Simulation summary

SiF3-OB(OH)2 + H3O⁺ acid hydrolysis reaction in water (Si-O cleavage, borosilicate glass cluster model), 3 additional explicit H₂O, etchant at 1 mol L⁻¹, associative reaction path / ωB97M-V/C-PCM//B3LYP-D4 (remark: this method missed its lab check; in ωB97M-V/SMD it lies below a neighboring minimum, so is no barrier from that side; probably too high, as the hydronium must stay beside the bond) / free energy of the third activated complex (H transfer) relative to the sum of the individual reactant free energies at 25 °C: 63.4 kJ mol⁻¹